Calculated properties

1. Zn3SSeTe (space group P3m1), neutral antisite Zn on the Te sublattice, pure-element reservoirs, 24-atom supercell: DFT (PBEsol) formation energy 3.01 eV
2. Rb3Bi (space group P6_3/mmc), (0001) face, 17.4 Å thick film: DFT (r2SCAN) electron affinity 1.84 eV
3. BeCl2 (beryllium chloride) (space group P-3m1), 2D form, 2 layers thick: rev-vdW-DF2 cleavage energy 0.27 J/m²
4. hexagonal ReB2 (space group P63/mmc), Ti substituting for Re, 1 in 8: DFT (PBE) lattice constant a 2.907 Å, lattice constant c 7.542 Å, mean distance from the doped site to its 8 nearest neighbours 2.280 Å, change in volume per atom 0.385 %
5. WAsBr (space group Pm): r2SCAN+D3(BJ) density of states within about 0.4 eV of the Fermi level 0.389 states/eV per atom
6. PtSTe (space group P3m1), (11-20) face, 9.6 Å thick film: DFT (LDA) (remark: doubtful: it includes the strain energy of another functional's geometry) surface energy 1.20 J/m²
7. AlAs (aluminum arsenide), (110)-oriented slab, around 12 Å in thickness: DFT (PBE) lattice constant a 4.056 Å, lattice constant b 5.736 Å, mean distance to the nearest neighbour 2.464 Å, height between the outermost atoms 10.60 Å
8. Li3PS2Se2 (space group Fmm2), (110) surface, 8.7 Å film: DFT (PBE) surface energy 0.25 J/m²
9. K4NiPdAs4 (space group C2/m): DFT (r2SCAN) bulk modulus 24 GPa
10. BaCr2As2 (space group I4/mmm): DFT (r2SCAN) (remark: not the ground state; doubtful: it includes the strain energy of another functional's geometry) formation energy -0.61 eV per atom
11. SnSi2Ge3 (space group Imm2), (010) face, 18.0-Å-thick slab passivated with hydrogen: DFT (LDA) theoretical band gap 0.39 eV
12. Sb4SeTe5 (space group Cm): DFT (LDA) theoretical widest gap near the Fermi level 0.304 eV, theoretical gap between filled and empty levels 0.304 eV